Calculated properties

## amorphous Nb2O5, reaction Nb-O + CH3OH → Nb-OCH3 + H-O of one molecule with one Nb-O bond, at one 2.05 Å bond picked as typical, with the attacked Nb bonded to 7 O, and the leaving O to 2 Nb at an angle of 110° to the bond, at the transition state
r²SCAN+rVV10 results
remark: a learned potential made the glass; other bonds change too; the attacked bond doesn't fully break
magnitude of the imaginary frequency with all other glass atoms fixed: 1016 1/cm
Nb(attacked)–O(leaving) distance: 2.09 Å
internuclear distance r between the attacked niobium and the oxygen of the attacking molecule: 2.57 Å
O(molecule)–H(transferred) distance: 1.26 Å
separation between the departing oxygen and the hydrogen being transferred: 1.21 Å

## amorphous In-Ga-Zn-O (In:Ga:Zn = 5:1:6), O atom (of a hydroxyl; neighbours Zn at 1.98 Å (which has 4 O), Zn at 2.15 Å (4 O), In at 2.16 Å (5 O); H at 0.979 Å; 0.98 Å from the defect) at interstitial H (charge -1; as a hydroxyl; nearest metals Zn at 2.3 Å, Zn at 2.4 Å, Zn at 2.5 Å, In at 2.9 Å and Zn at 2.9 Å)
LAK ΔSCF on r²SCAN geometries results
remark: a learned potential made the glass; it may ionize in a larger cell; metals trap two of the electrons, and in HSE06 such forms are almost never as stable as charge +1; includes a lasting rearrangement of the glass; without the cell's charged background, about 0.2 eV higher per unit of positive charge
ΔE_B(O 1s) with respect to the pristine-film O average: 1.32 eV

## amorphous In-Ga-Zn-O (In:Ga:Zn = 1:4:1), Ga atom (bonded to 4 O; 3.54 Å from the defect) at an O vacancy with one H 2.6 Å away (charge -1; as H on metal; the missing O was bonded to 1 In and 2 Ga; the metals nearest to the vacant site are Ga at 1.4 Å, In at 1.9 Å, Ga at 2.1 Å, Zn at 3.1 Å and Ga at 3.4 Å)
r2SCAN meta-GGA results
remark: such values missed their lab check; a learned potential made the glass; metals trap two of the electrons, and in HSE06 such forms are almost never as stable as charge +1
⁷¹Ga quadrupolar coupling constant C_Q: -18.3 MHz
quadrupolar asymmetry: 0.42

## amorphous-phase LaAlO3, reaction La-O + HCl → La-Cl + H-O of one molecule with one La-O bond, at one 2.43 Å bond picked as typical, with the attacked La bonded to 8 O, and the leaving O to 4 La at angles of 103°, 105° and 110° to the bond, in the product
r²SCAN+rVV10 results
remark: a learned potential made the glass; other bonds change too; the molecule falls apart with no barrier; the attacked bond doesn't fully break
net charge on the attacked La by Bader partitioning: 2.11 e
net Bader charge on the departing O: -1.36 e
net Bader charge on the reacting molecule's Cl: -0.73 e
Bader charge on the transferred H atom: 0.59 e

## supported cluster of 5 iron atoms on bare β-Si3N4(0001), lowest heaped or upright form
r²SCAN+rVV10 results
remark: an atom lies within the surface; the surface is metastable, as it has a lower form
minimum Fe-Fe interatomic distance in the cluster: 2.38 Å
shortest bond length to surface N: 1.94 Å
sum of the Bader charges of the cluster atoms: 2.24 e
cluster net spin magnetic moment from Hirshfeld analysis: 15.6 μ_B
adhesion energy from a single-point free-cluster reference at the supported geometry (positive if bound): 11.26 eV

## gaseous SnCl4(PMe3), name: tetrachloro(trimethylphosphine)tin
binary-encounter-Bethe (BEB) theory on Hartree-Fock orbitals with an ωB97M-V threshold results
remark: this method missed its lab check
peak total electron-impact ionisation cross-section: 26.8 Å²

## third transition state in the aqueous cleavage of the Ge-Si bond of GeH3-SiH3 (a cluster model of SiGe) by F⁻ with NH4⁺, 3 further explicit waters, etchant at 1 mol/L, its parts already together, direct path with no adduct; at this point: H transfer
B3LYP-D4/C-PCM results
length of the Ge–Si bond to the leaving group: 4.416 Å
imaginary frequency magnitude: 916 1/cm

## the reaction HCOOH* → CHOH* + O* on Ru(10-15) precovered with 2.2 tmm per nm², 1.35 nm² cell, tmm: trimethylenemethane
optB88-vdW//rev-vdW-DF2 results
remark: the same calculation in rev-vdW-DF2 missed its lab check on clean surfaces' barriers; the layer rearranges into a lower form than its reference; the layer has a lower arrangement that the search missed; counts from the reactant's rearranged layer; the search may have missed a lower arrangement of the layer
reverse E_a relative to isolated adsorbed products: 1.41 eV

## an extra Bi atom in amorphous ZrB2, relaxed from the largest voids, mean over sites
r2SCAN meta-GGA results
remark: a learned potential made the glass
Q_B(Bi) at the TS of the lowest-E_a hop: -0.50 e
Bader volume of Bi at the saddle point of the lowest-barrier hop: 25.7 Å³
Bi magnetic moment at the saddle point of the easiest hop: 0 μ_B
distance between Bi and the closest neighboring atom at the saddle point of the lowest-barrier jump: 2.33 Å

## three-layer MoSe2/WSe2/MoSe2 vdW heterostack with stacking order AbA-BcB-AbA, sites lettered from the bottom, anions in capitals, strained to a common lattice
optB86b-vdW results
remark: not checked against measurements; sensitive to the choice of valence shells
interlayer adhesion energy per interface: 24.74 meV/Å^2

## Si, In_Si–Te_Si complex, charge 0, spin 1/2, about C3v symmetry, nucleus: Si with 3 Si at 2.33 to 2.34 Å and 1 Te at 2.61 Å, with the most spin, mean of 3 alike
HSE06 hybrid DFT results
remark: the cell is far too small for this state; the isotropic part lacks core polarization
eigenvalue of A(²⁹Si) closest to zero: -3.40 MHz
²⁹Si hyperfine parameter A_2 (principal values ordered by magnitude): -3.56 MHz
²⁹Si principal hyperfine coupling constant of largest magnitude: -29.2 MHz

## Rh (Fm-3m), brittle cleavage along a (111) sheet of Zr solutes occupying Rh lattice sites, 4.0 Zr per nm² or 1 per 4 primitive cells of the plane, neutral cell, cut between atomic planes 2.19 Å apart
r2SCAN meta-GGA results
remark: not checked against measurements; r2SCAN probably overstates the clean faces' magnetism
change in unrelaxed cleavage energy per Zr atom with respect to the pristine crystal: -0.01 eV
σ_max of the rigid traction–separation curve: 32.6 GPa
relative change in peak traction with respect to the pure crystal: -5.6 %

## dissociation of [Zr(H3SiO4)(OH)(H2O)6]²⁺ into [Zr(H3SiO4)(OH)2(H2O)3]⁺, H⁺ and 2 H2O in water, ligand, in any protonation state: silicate
PBE0-D3(BJ)/SMD//B3LYP-D4 with no outer waters and a literature proton hydration energy results
remark: the same calculation in ωB97M-V/SMD missed its lab check; the method's mean absolute error on like measurements is 4.1 log units
dissociation constant (pKa, 25 °C): -5.9

## an O vacancy near the interface of amorphous Al2O3 on β-Ga2O3(-201), 3.1 Å into the β-Ga2O3 from interface 2, total charge +1, reaction: H in the O vacancy → the vacancy + H on a nearby anion
HISS results
remark: one path at one site in one model; not checked against measurements
forward energy barrier: 2.57 eV
reverse energy barrier: 1.22 eV
energy of the final state relative to the initial state: 1.36 eV

## aqueous cleavage of the Si-Si bond of SiH-Si at a corner of a ten-atom cage cut from silicon and capped with H, as on a (111) face (a cluster model of silicon) by HF with H3O⁺, 3 further explicit waters, etchant at 1 mol/L, its parts already together, direct path with no adduct
LC-ωPBE-D3(BJ)/SMD//B3LYP-D4 results
remark: this method missed its lab check; the change with temperature is unreliable
per-bond log10 TST rate (rate in s⁻¹) for 1 M preassociated etchant at T = 80 °C: -14.2

## α-Al2O3, Mg_Al–H_i complex, net spin 2 μB at charge +2 and 1 μB at charge +1
HSE06 hybrid DFT results
remark: it has rearranged away from the named sites; one charge is never the lowest (negative U); such barriers missed their lab check, and real ones can be far lower
E_b,p (classical, CC diagram, q = +1 before capture): 0.13 eV

## the gas-phase abstraction Ti(CH3)Cl3 + OH → Ti(CH2)Cl3 + H2O
transition-state theory with Eckart tunneling on PBE0-D3(BJ)//ωB97X-D3(BJ) results
remark: not checked against measurements
log10 of the bimolecular rate constant in cm³/(molecule·s) at 100 °C (high-pressure limit): -11.3
log10 of the bimolecular rate constant in cm³/(molecule·s) at 200 °C (high-pressure limit): -11.4
log10 of the bimolecular rate constant in cm³/(molecule·s) at 300 °C (high-pressure limit): -11.5
log10 of the bimolecular rate constant in cm³/(molecule·s) at 400 °C (high-pressure limit): -11.6

## (101) surface of α-cristobalite SiO2 with 4.9 Q³ silanols/nm², band of the symmetric Mo-Cl stretch of Cl bonded to Mo (one mode per cell) at the reacting site after the step O-H* + MoCl5 → O-MoCl4* + HCl, 1.6 nm² cell
GGA-PBEsol results
remark: such values missed their lab check in r2SCAN+rVV10; the product may have lower forms; less sure, as it couples to atoms that were held
harmonic frequency: 403 1/cm

## amorphous InGaZnO4 slab bearing 6.9 OH per square nanometer of surface, band of the antisymmetric deformation of SiH3 bonded to O (the lower in wavenumber of 2 such; one mode per cell) at the reacting site before the step O-SiH3* + H2O → O-SiH2(OH)* + H2 (earlier: SiH3(NiPr2) binds at O-H and loses NiPr2 as HNiPr2), 1.2 nm² cell
rev-vdW-DF2 results
remark: not checked against measurements; one small patch, and a learned potential made the glass
IR intensity per cell with the field normal to the surface: 3.0 km/mol

## a-HfO2 dosed with 7.5 HBr per nm², starting from the bare surface, recoil ejection of HfBr3 from the surface, kick along the outward normal to the group HfBr3 as a whole, which has 2 Hf-Br and 1 Hf-O bonds to the surface and whose Hf lies 1.29 Å below the highest atom, 1.19 nm² cell at 0 K
HSE06 on r²SCAN geometries results
remark: not checked against measurements; a learned potential made the glass
energy required to fully detach neutral HfBr3 without re-optimisation of either fragment: 6.89 eV

## 3C-SiC (F-43m), C on Si's site next to a vacancy of Si, 3C polytype, charge -1, spin 3/2, about Cs symmetry, nucleus: Si with 4 C at 1.83 to 1.91 Å, 5.13 Å from the atom with the most spin
HSE06 hybrid DFT results
remark: the isotropic part lacks core polarization
eigenvalue of A(²⁹Si) closest to zero: 8.33 MHz
²⁹Si hyperfine parameter A_2 (principal values ordered by magnitude): 8.55 MHz
²⁹Si principal hyperfine coupling constant of largest magnitude: 8.77 MHz

## H_i near the a-HfO2/1L-WS2 interface, 0.4 Å into the monolayer WS2 from interface 1, bonded to 1 O at charge +1, bonded to 1 Hf at charge -1
HSE06+D3(BJ) results
remark: one site in one model; one charge is only metastable; this method missed its lab check; includes rebonding
vertical transition level ε_v(0 → +1) above the monolayer WS2 valence band maximum: 0.78 eV
reorganisation energy released in charge state +1 after vertical charge transition from 0: 3.18 eV
1D configuration coordinate offset ΔQ, charge states +1/0: 5.3 amu^½ Å

## 180° ferroelectric domain wall lying in the (31-40) plane of wurtzite CuBr, an IDB* with a kink every 3½ cells, whose step moves those kinks
HSE06 on r²SCAN+rVV10 geometries results
remark: not checked against measurements; the cell's two walls may interact; the functionals may have ended in unlike forms of the wall
γ_DW: 193.4 mJ/m²

## Al3Ni2 (P-3m1), vacancy-assisted Ta migration, on Al's site, paired with a vacancy of Al
optB86b-vdW on r²SCAN geometries results
remark: not checked against measurements; activation energies built on it missed their lab check
E_m in the (001) plane: 0.86 eV
E_m (3D), upper bound: 1.00 eV
highest saddle-point energy for solute jumps, relative to the most stable solute–vacancy pair: 0.86 eV

## reaction SiH3Cl* → SiH3* + Cl* on Si-terminated CoSi2(111) precovered with 2.7 Me-amd per nm², 1.49 nm² cell, Me-amd: N,N'-dimethylacetamidinate
RPBE//rev-vdW-DF2 results
remark: the layer has a lower arrangement that the search missed; the saddle is mainly another motion than the bond's breaking; the clean surface's cell may differ in width; it binds differently on the clean surface
difference in gas-referenced transition-state energy between the covered and clean surfaces (covered − clean): 0.56 eV

## HfO2/SiO2 on Si0.75Ge0.25(001) strained to Si, Si atom (bonded to 1 O at 1.66 Å and 3 Si at 2.38 to 2.47 Å; 2.0 Å from the defect's centre; 0.4 Å into the Si0.75Ge0.25 from the Si0.75Ge0.25/SiO2 interface at the channel's upper face) at an O vacancy with added F (charge -1; 0.6 Å into the amorphous SiO2 from the Si0.75Ge0.25/SiO2 interface at the channel's upper face) in a stack
PBEsol ΔSCF on HSE06 geometries results
remark: atoms' shifts narrowly missed their lab check; one small model of the interface; the alloy is an ordered stand-in; the frozen core made Si's shifts 12% too large in test molecules
E_B(Si 2p) − ⟨E_B⟩(Si 2p inside defect-free Si0.75Ge0.25): 0.54 eV
initial-state (IS) core-level shift ΔE_IS of Si 2p, with the mean binding energy inside the defect-free Si0.75Ge0.25 taken as zero: 0.23 eV
core-hole screening term in the silicon 2p photoemission shift from the mean line inside the Si0.75Ge0.25 before the defect is introduced: 0.31 eV

## O-site C near the a-HfO2/a-In3GaZn2O8 interface, 2.5 Å into the amorphous In3GaZn2O8 from interface 1
r2SCAN meta-GGA results
remark: one site in one model; one charge is only metastable; includes a wider rearrangement of the stack; its depth differs with its charge; the same calculation in HSE06 missed its lab check
+4/+3 CTL referenced to the VBM of amorphous In3GaZn2O8: 2.44 eV
+2/+1 CTL referenced to the VBM of amorphous In3GaZn2O8: 2.63 eV

## additional palladium atom in the amorphous Ru70Ta30 matrix, relaxed from the largest voids, mean over sites
RPBE on r²SCAN geometries results
remark: not checked against measurements; a learned potential made the glass; some hops end in hardly any well
E_sol at the saddle point of the easiest hop, referenced to bulk Pd: 1.89 eV

## the aqueous cleavage of the Si-O bond of Si(OH)3-OHf(OH)3 (a cluster model of a silicate of Hf) by H3PO4, 3 further explicit waters, etchant at 1 mol/L, associative path
PBE0-D3(BJ)/SMD//B3LYP-D4 results
remark: this method missed its lab check; includes the metal's uptake of water; the metal may hold too few waters; forms with a further bridge, which can be much lower, were left out
Gibbs free energy of the reactant complex relative to the separated reactants at 25 °C: -66.0 kJ/mol
ΔG_TS1 referenced to the separate reactants (Si–O bond making and H transfer, T = 25 °C): -3.3 kJ/mol
ΔG for forming the first intermediate, an adduct, from the separate reactants at 25 °C: -5.0 kJ/mol
Gibbs energy ΔG of transition state 2 (transfer of hydrogen) relative to the infinitely separated reactants at 25 °C: 3.2 kJ/mol
G(INT2, adduct) − G(separated reactants) at 25 °C: 1.7 kJ/mol
ΔG(INT3, adduct) vs. separated reactants at 25 °C: -1.0 kJ/mol

## zinc-blende ZnS, Ru_i
r²SCAN with HSE06 band edges results
remark: a lower state may be missing; less sure for a partly filled d or f shell; the host's gap may be too narrow
trap level E_t − E_v (+2/+1): 1.32 eV
trap depth E_c − E_t (+2/+1): 2.06 eV
trap level E_t − E_v (+1/0): 2.09 eV
donor ionization energy (+1/0): 1.29 eV

## WC (P-6m2), WC-type structure, under a constant hydrostatic pressure of 4 GPa, in tension along [2-1-10], other stresses relaxed, stress and strain counted from the hydrostatic state
r2SCAN meta-GGA results
enthalpy change ΔH at a tensile strain of 30%: 924.0 meV/atom

## an SnS-type monolayer of PbGeSSe (Ge and S above, Pb and Se below), relaxed from a polar start
r²SCAN+rVV10 results
remark: not checked against measurements; another form is lower than the polar one
lattice constant along the armchair (AC) axis: 4.581 Å
zigzag-direction cell parameter: 3.937 Å
vertical distance between the topmost and bottommost atoms: 2.80 Å
polar displacement of the metal atoms along the armchair direction: 0.486 Å
2D in-plane polarisation: 353 pC/m
ΔV (vacuum above minus vacuum below): -1.200 V